First-principles data

r²SCANh predicts that Zn2I5Cl (P21/m) has an energy of formation of -0.68 eV per atom.
r²SCAN+rVV10 predicts that ZrTiRu4Sn2 intermetallic (P4/mmm) has an energy of formation of -0.67 eV per atom.
r²SCAN+U predicts that olivine-type LiNiAsO4 has an energy of formation of -1.69 eV per atom.
DFT (PBEsol) gives W2MoReC4 (tungsten molybdenum rhenium carbide) (Amm2) an energy of formation of -0.19 eV per atom.